Simulation summary

Q: What does HSE06 hybrid DFT give for Na2BeI4 (space group I-42m, #121)?
A: The computed band gap Eg is 5.0 eV.